compound  symmetry  system  method  work function [eV]
MnPd$_3$Zn$_{12}$  No. 123  (112) surface plane  r2SCAN  4.5